Calculations on CoGaGe (No. 62) with r2SCAN yield a Ge 4s orbital occupancy per atom of 1.3, a Ge 4s-band center vs. EF (occupied states) of -9.37 eV, a Ge 4p orbital occupancy per atom of 2.8 and a Ge 4p-band center vs. EF (occupied states) of -4.31 eV.
With r2SCAN, we obtain for Mg2Rh5B2Sb (No. 127) a Sb 5p orbital occupancy per atom of 3.3 and a Sb 5p-band center vs. EF (occupied states) of -5.19 eV.
Calculations on RbLiThS3 (No. 63) with r²SCAN+rVV10 yield a Rb 4p orbital occupancy per atom of 6.0, a rubidium 4p band centre (filled states only, valence band top at zero) of -9.54 eV, a Th 6d orbital occupancy per atom of 2.3, a Th 5f orbital occupancy per atom of 0.7, a thorium 5f band centre (filled states only, valence band top at zero) of -0.70 eV and a S 3p orbital occupancy per atom of 4.9.
With r2SCAN, we obtain for Ti2TaAl3 (Cmmm) a Ti 3d orbital occupancy per atom of 3.0, a Ti 3d-band center vs. EF (occupied states) of -1.50 eV, a Ta 5d orbital occupancy per atom of 4.2, a Ta 5d-band center vs. EF (occupied states) of -2.11 eV, an Al 3p orbital occupancy per atom of 2.4 and an Al 3p-band center vs. EF (occupied states) of -3.24 eV.
With r2SCAN, we obtain for YRuSb2 (No. 129) a Sb 5p orbital occupancy per atom of 3.4 and a Sb 5p-band center vs. EF (occupied states) of -3.40 eV.
With r²SCAN+U, we obtain for Nd2Cu2O5 (No. 55) a Nd 5d orbital occupancy per atom of 1.2, a neodymium 5d band centre (filled states only, valence band top at zero) of -3.18 eV, a Cu 3d orbital occupancy per atom of 9.2, a copper 3d band centre (filled states only, valence band top at zero) of -3.60 eV, an O 2p orbital occupancy per atom of 5.0 and an oxygen 2p band centre (filled states only, valence band top at zero) of -2.73 eV.
Calculations on CaPdPtGa5 (No. 44) with r2SCAN yield a Pd 4d orbital occupancy per atom of 9.3, a Pd 4d-band center vs. EF (occupied states) of -3.94 eV, a Pt 5d orbital occupancy per atom of 9.0, a Pt 5d-band center vs. EF (occupied states) of -4.05 eV, a Ga 4s orbital occupancy per atom of 1.1 and a Ga 4s-band center vs. EF (occupied states) of -6.59 eV.
Calculations on Hg2PuCl8 (No. 2) with r²SCAN+rVV10 yield a Hg 5d orbital occupancy per atom of 9.9, a mercury 5d band centre (filled states only, valence band top at zero) of -5.43 eV, a Pu 6d orbital occupancy per atom of 2.2, a Pu 5f orbital occupancy per atom of 4.9, a plutonium 5f band centre (filled states only, valence band top at zero) of -1.22 eV and a Cl 3p orbital occupancy per atom of 5.4.
With r²SCAN+rVV10, we obtain for CeInSiS4 (No. 2) a Ce 5d orbital occupancy per atom of 1.7, a Ce 4f orbital occupancy per atom of 1.2, a cerium 4f band centre (filled states only, valence band top at zero) of -0.25 eV, an In 5s orbital occupancy per atom of 1.9, an indium 5s band centre (filled states only, valence band top at zero) of -3.14 eV and an In 5p orbital occupancy per atom of 0.8.
With r2SCAN, we obtain for RbY(SeO4)2 (P-3m1) an O 2p orbital occupancy per atom of 4.9 and an oxygen 2p band centre (filled states only, valence band top at zero) of -1.91 eV.
With r2SCAN, we obtain for BaZn(SeO3)2 (No. 14) an O 2p orbital occupancy per atom of 5.0 and an oxygen 2p band centre (filled states only, valence band top at zero) of -2.50 eV.
Calculations on La2RhAuZn (No. 11) with r2SCAN yield an Au 5d orbital occupancy per atom of 9.6, an Au 5d-band center vs. EF (occupied states) of -4.92 eV, a Zn 3d orbital occupancy per atom of 10 and a Zn 3d-band center vs. EF (occupied states) of -7.33 eV.
Calculations on Au3P11 (No. 8) with r2SCAN yield an Au 5d orbital occupancy per atom of 9.6, a gold 5d band centre (filled states only, valence band top at zero) of -4.67 eV, a P 3p orbital occupancy per atom of 3.4 and a phosphorus 3p band centre (filled states only, valence band top at zero) of -5.14 eV.
Calculations on Y6PdSi2 (P-62m) with r2SCAN yield an Y 4d orbital occupancy per atom of 2.0, an Y 4d-band center vs. EF (occupied states) of -1.54 eV, a Pd 4d orbital occupancy per atom of 9.2, a Pd 4d-band center vs. EF (occupied states) of -3.48 eV, a Si 3p orbital occupancy per atom of 3.3 and a Si 3p-band center vs. EF (occupied states) of -1.94 eV.
Calculations on LiTlNpF6 (No. 163) with r²SCAN+U yield a Tl 6s orbital occupancy per atom of 1.9, a thallium 6s band centre (filled states only, valence band top at zero) of -2.42 eV, a Tl 6p orbital occupancy per atom of 0.3, a thallium 6p band centre (filled states only, valence band top at zero) of -3.99 eV, a Np 6d orbital occupancy per atom of 1.2 and a neptunium 6d band centre (filled states only, valence band top at zero) of -4.47 eV.
With r2SCAN, we obtain for PrMoO4Br (No. 2) a Br 4p orbital occupancy per atom of 5.5 and a bromine 4p band centre (filled states only, valence band top at zero) of -1.07 eV.